With DFT (r2SCAN), we obtain for a neutral N interstitial in PdAl5 (I4/mcm) (48-atom cell) a largest atomic shift in the host crystal of 0.215 Å.
With DFT (r2SCAN), we obtain for a neutral He interstitial in Ba2CuZn3Sn4 (P-4m2) (30-atom cell) a largest atomic shift in the host crystal of 0.084 Å.
With DFT (r2SCAN), we obtain for neutral interstitial carbon in RuNb3 (Pm-3n, cubic) (calculated in a cell of 32 atoms) a largest atomic shift in the host crystal of 0.409 Å.
With DFT (r2SCAN), we obtain for a neutral niobium interstitial in NbZnF6 (P312, trigonal) (calculated in a cell of 24 atoms) a largest atomic shift in the host crystal of 0.330 Å.
With DFT (r2SCAN), we obtain for neutral interstitial hydrogen in ZnCa4Ba (P4/mmm, tetragonal) (calculated in a cell of 24 atoms) a largest atomic shift in the host crystal of 0.087 Å.
Calculations on neutral interstitial oxygen in AuPd14Zr (P4/mmm, tetragonal) (calculated in a cell of 32 atoms) with DFT (r2SCAN) yield a largest atomic shift in the host crystal of 0.430 Å.
With DFT (r2SCAN), we obtain for a neutral Ir interstitial in Ca3Ir2Si4 (C2/m) (27-atom cell) a largest atomic shift in the host crystal of 0.477 Å.
Calculations on neutral interstitial argon in AlLiFr2F6 (P-3m1, trigonal) (calculated in a cell of 30 atoms) with hybrid DFT (HSE06) yield a largest atomic shift in the host crystal of 0.800 Å.
Calculations on a neutral sulfur interstitial in Pb7STe6 (C2/m, monoclinic) (calculated in a cell of 42 atoms) with DFT (r2SCAN) yield a largest atomic shift in the host crystal of 1.025 Å.
Calculations on a neutral bismuth interstitial in Na3Ba3SbBi2 (P31m, trigonal) (calculated in a cell of 27 atoms) with DFT (r2SCAN) yield a largest atomic shift in the host crystal of 1.339 Å.
With DFT (PBEsol), we obtain for a neutral C interstitial in MgSc2Mn (P4/mmm) (32-atom cell) a largest atomic shift in the host crystal of 0.188 Å.
Calculations on a neutral selenium interstitial in W3TaSSe7 (Pm, monoclinic) (calculated in a cell of 24 atoms) with r2SCAN+rVV10 (remark: doubtful: the cells may differ in a second way, such as a distortion that only some of them made, so their differences needn't come from the stated change) yield a largest atomic shift in the host crystal of 1.057 Å.